CrCuAl (P4/nmm) | r²SCAN | shear modulus of elasticity 84 GPa | Young modulus 201 GPa
tetragonal Cu6ThSi2 (P4/mmm, no. 123) | r²SCAN | shear modulus of elasticity 66 GPa | Young modulus 172 GPa
monoclinic V3GaO9 (C2/c, no. 15) | r2SCAN+U | shear modulus of elasticity 30 GPa | Young modulus 74 GPa
TbDy3Al8 (R3m) | r²SCAN | shear modulus of elasticity 67 GPa | Young modulus 160 GPa
Ag3SiS4 (I-42m) | r2SCAN+rVV10 | shear modulus of elasticity 12 GPa | Young modulus 33 GPa
tetragonal Ga2AgAsSe2 (I-4m2, no. 119) | r²SCAN | shear modulus of elasticity 24 GPa | Young modulus 64 GPa
NbPd2Te3 (P21/m) | r2SCAN+rVV10 | shear modulus of elasticity 20 GPa | Young modulus 50 GPa
rhombohedral K7Cs2 (R-3m, no. 166) | r²SCAN | shear modulus of elasticity 1 GPa | Young modulus 3 GPa